Simulation summary

crystal; case; method; remark; N 1s BE (vs. E_vac of the adsorbate-free surface, one-point calibration to experiment) [eV]; nitrogen 1s core-electron binding energy shift (ΔCEBE) from the same level in the substrate [eV]
bare β-Si3N4(10-10); N atom (bonded to 2 H and C, and to Si of the surface) of intact adsorbed aniline, coverage 0.76 per nm²; HSE06 ΔSCF on r2SCAN+rVV10 geometries; "its lab check passed, but had no case like this; at best metastable, as a reacted form is lower; a bond of the surface opens"; 408.70; 5.11